Formula & Symmetry & Theory & Remark & Mixing energy relative to ScInN2 and ScGaN2 in the P4/mmm structure [meV atom⁻¹] \\
\hline
GaIn2Sc3N6 & C2/m & MACE-MPA-0 (machine-learned potential) & doubtful: the cell and its end members may not have kept one structure & 2.459 \\